{"compound": "Y3ScAg2", "space_group": "#123", "method": "r2SCAN", "net spin moment [μB/atom]": 0.00}